1. Ca2W3O8 (Cm), (22-3) surface, ending in W2O4 (out of Ca2W3O8) over Ca2W3O8, from the bulk band edges: HSE06 hybrid DFT ionization potential 5.42 eV
2. (7 1 1)-oriented monoclinic S8 Ta5 surface (C2/m, No. 12), 4 S termination above 5 Ta: r2SCAN+rVV10 surface energy γ 1.10 J/m^2
3. (1 1 2)-oriented orthorhombic B1 C1 Mn2 Sc1 surface (Cmcm, No. 63), Mn termination above B: r2SCAN meta-GGA outward shift δz of outer Mn atoms with respect to mid-slab 0.06 Å
4. NaY(PO4)F (C2/m), Mg on Na's site: r2SCAN with HSE06 band edges transition level ε(+1/0) measured from the VBM 6.43 eV, transition level ε(+1/0) measured down from the CBM 1.09 eV, transition level ε(0/-1) measured from the VBM 6.87 eV, transition level ε(0/-1) measured down from the CBM 0.65 eV